DFT results

Calculations on SiF2* → SiF* + F* on the Ni/Si-terminated NiSi(010) surface (lattice parameters b < a < c) with RPBE//rev-vdW-DF2 (remark: not checked against measurements) yield a ΔE of reaction with adsorbates at infinite separation of -0.37 eV.
With rev-vdW-DF2, we obtain for conversion of the ring species cyclo[C(CHC)CH(O)CCHCHCH]* to cyclo[C(CHC)CCHCHCCH(O)]* with release of H* onto Ru(10-15) (remark: not checked against measurements) a ΔE of reaction with adsorbates at infinite separation of 0.11 eV.
With DFT (r2SCAN), we obtain for an In atom (bonded to 6 O; to 5 O without the defect; 3.58 Å from the defect) at an O vacancy holding two H (charge 0; as two H on metals; the missing O was bonded to 2 In, 1 Ga and 1 Zn; nearest metals In at 1.8 Å, Ga at 2.1 Å, Zn at 2.4 Å, In at 2.4 Å and In at 3.4 Å) in amorphous In-Ga-Zn oxide (In:Ga:Zn = 2:3:1) (remark: not checked against measurements; a learned potential made the glass; with the core hole its sign may differ) an In 1s binding energy shift in the initial-state approximation, relative to the In mean in the pristine film of 0.04 eV and an In 1s BE shift (initial state only, same atom, defective minus pristine) of 0.08 eV.
With DD-RSH-CAM, we obtain for a nickel atom occupying a boron lattice site in cubic BN a nearest-neighbor Ni-N distance (charge state +1) of 1.77 Å, a Ni dopant offset from the lattice site at q = +1 of 0.00 Å, a nearest-neighbor Ni-N distance (charge state 0) of 1.77 Å, a Ni dopant offset from the lattice site at q = 0 of 0.00 Å, a nearest-neighbor Ni-N distance (charge state -1) of 1.81 Å and a Ni dopant offset from the lattice site at q = -1 of 0.07 Å.